Simulation summary

Within harmonic transition-state theory on r2SCAN+rVV10//rev-vdW-DF2, the surface reaction Ir(CH2CHCH2)(CH2CCH2)(a) → Ir(CH2CHCH2)(a) + CH2CCH2(a) over Si-terminated IrSi(011) (axes b < a < c) (remark: the same calculation in rev-vdW-DF2 missed its lab check on barriers) is found to have a log10 of the forward rate constant in s⁻¹ (200 °C) of 4.1, a log10 of the forward rate constant in s⁻¹ (300 °C) of 5.7, a log10 of the forward rate constant in s⁻¹ (400 °C) of 6.8 and a log10 of the backward rate constant in s⁻¹ (300 °C, per site at unit coverages) of 7.2.
Within harmonic transition-state theory on optB88-vdW//rev-vdW-DF2, the loss of one H atom from adsorbed CH2C(O)CHC(CH2)O to the Ru(0001) surface, leaving CH2C(O)CHC(CH)O* and H* (remark: the same calculation in rev-vdW-DF2 missed its lab check on barriers) is found to have a log10 of the forward rate constant in s⁻¹ (200 °C) of 3.3, a log10 of the forward rate constant in s⁻¹ (300 °C) of 5.0, a log10 of the forward rate constant in s⁻¹ (400 °C) of 6.3 and a log10 of the backward rate constant in s⁻¹ (300 °C, per site at unit coverages) of 8.4.
the reaction CH2NH* → CHNH* + H* on Si/Ti-terminated C54-TiSi2(131) (axes a < b < c) was studied in harmonic transition-state theory on rev-vdW-DF2 (remark: this method missed its lab check on barriers), where its log10 of the forward rate constant in s⁻¹ (200 °C) equals 8.4, its log10 of the forward rate constant in s⁻¹ (300 °C) equals 9.3, its log10 of the forward rate constant in s⁻¹ (400 °C) equals 9.9, its log10 of the backward rate constant in s⁻¹ (300 °C, per site at unit coverages) equals 9.3 and its log10 of the reaction probability per collision from the gas (300 °C) equals 0.0.
the reaction SiClI* → SiI* + Cl* on Si-terminated hexagonal MoSi2(10-11) was studied in harmonic transition-state theory on rev-vdW-DF2 (remark: this method missed its lab check on barriers; the surface itself rearranges), where its log10 of the forward rate constant in s⁻¹ (200 °C) equals 9.4, its log10 of the forward rate constant in s⁻¹ (300 °C) equals 9.9 and its log10 of the forward rate constant in s⁻¹ (400 °C) equals 10.3.